OH-terminated α-quartz SiO₂(0001) (geminal silanols, 9.7 OH/nm²), etch step (*O)2Si(OH)2 + H2O(g) + NH3(g) → (*O)Si(OH)3 + *OH + NH3(g) (H2O breaking the Si-O back bond, with NH3 as the proton's relay), supercell cross-section 1.44 nm² | RPBE//r2SCAN+rVV10 (remark: not checked against measurements) | simultaneous adsorption energy of both reactant molecules (below zero when bound): -0.52 eV | relative energy of the separated products (separated reactants = 0): 1.03 eV | energy of reaction for the most favourable site examined, with reactants and products at infinite separation: 0.52 eV | energy of reaction from infinitely separated reactants to surface-bound products prior to desorption: 1.15 eV
Si(111), with one H on each top Si atom, etch step (*Si)3SiF + HF(g) + H2O(g) → (*Si)2SiF2 + *SiH + H2O(g) (HF breaking the Si-Si back bond, with H2O as the proton's relay), 1.15 nm² cell | ωB97M-V//r2SCAN+rVV10 (remark: not checked against measurements) | joint adsorption energy of both molecules prior to reaction, with negative values for bound states: -0.76 eV